Simulation summary

Q: What does r2SCAN on r2SCAN+rVV10 geometries give for a surface Ir atom (bonded to 9 Ir, and to Cl and Al of the adsorbate; 0.1 Å above the adsorbate-free surface's top heavy atom) beside intact adsorbed AlMe2Cl on clean Ir(111) (adsorbed at a surface density of 0.98 × 10¹⁴ per cm²) (remark: partly dissociated, with a bond stretched by over 18%)?
A: The net Bader charge of the iridium atom in the ground state is 0.03 e and the final-state Bader charge of Ir, including the core-hole charge is -0.12 e.